formula, symmetry, theory, B_0 [GPa]
monoclinic Br5ClNa2Th, "Cm, no. 8", rVV10, 13
rhombohedral TlSnI3 (thallium tin triiodide), "R-3, no. 148", DFT-LDA, 17
cubic CuMgTiZn, "F-43m, no. 216", HSE06 hybrid DFT, 96
tetragonal CsOSbSr2, "P4/mmm, no. 123", DFT (PBEsol), 40
BaSrZnAg, F-43m, PET-OMat-S (machine-learned potential), 24
hexagonal Al3Ir2NiTi3, "P-62m, no. 189", MACE-MPA-0 (machine-learned potential), 147
YZn5Sb, P4/mmm, DFT (PBEsol), 67
orthorhombic C4Hf3Ti, "Pmmm, no. 47", DFT (PBEsol), 255
tetragonal Cd5SeTe4, "I-4, no. 82", PET-OMAD-S (machine-learned potential), 42
Mg4ZnCdSe6, C2/m, DFT (PBEsol), 68
orthorhombic Ag7Ba4Cu, "Fmm2, no. 42", SevenNet-0 (machine-learned potential), 34
rhombohedral Mo4Ti3, "R-3m, no. 166", EAM (force field), 178
tetragonal Cs2Li2SeTe, "P4mm, no. 99", SevenNet-0 (machine-learned potential), 17
tetragonal AsCa2Li2P, "P-4m2, no. 115", PET-OMat-S (machine-learned potential), 37
rhombohedral Cd2CsMg2P3, "R-3m, no. 166", DFT (PBEsol), 44
orthorhombic InN2Sc, "Cmmm, no. 65", PET-OMAD-S (machine-learned potential), 181
HfIrCu, Cmcm, PET-MAD-S 1.6 (machine-learned potential), 184
cubic Ge2P4Si, "Fd-3m, no. 227", MACE-MPA-0 (machine-learned potential), 82
monoclinic MnNiP4, "P2/m, no. 10", DFT (PBEsol), 179
hexagonal BaIn2, "P6/mmm, no. 191", DFT (PBEsol), 31
TlNbO4, P2/c, vdW-DF2, 115
rhombohedral BaLaTe2, "R-3m, no. 166", vdW-DF-cx, 48
monoclinic InSe4Ta, "P2/c, no. 13", SevenNet-l3i5 (machine-learned potential), 38
rhombohedral HfI6K2, "R-3, no. 148", rVV10, 15
TiTaNb2Mo4, R-3m, DFT (PBEsol), 223
monoclinic Sb3Sr, "C2/m, no. 12", MACE-MPA-0 (machine-learned potential), 32
rhombohedral K4SeTe, "R-3m, no. 166", DFT (PBEsol), 16
La2PtSe, R-3m, DFT (PBEsol), 71
monoclinic CdHg3Se3Te, "Cm, no. 8", PET-OMat-S (machine-learned potential), 40
monoclinic Rb2SnTe4Zn2, "C2/m, no. 12", DFT (PBEsol), 23
KInRuH6, P312, HSE06 hybrid DFT, 42
trigonal Au2CaP2Sr, "P-3m1, no. 164", PET-MAD-S 1.6 (machine-learned potential), 67